At the r²SCAN level, TiMnCo4 (space group F-43m) (remark: doubtful) shows a magnetic moment of 1.50 μB per atom.

According to WC, FeN (space group I4/mmm) has a magnetic moment of 0.00 μB per atom.

According to HSE06, Zr2FeIr2CoAl2 (space group P-4m2) (+0.5% strain applied along the [001] axis) has a magnetic moment of 0.12 μB per atom.

According to PBEsol, Ag2Cr2SnS6 (space group C2/c) has a magnetic moment of 0.55 μB per atom.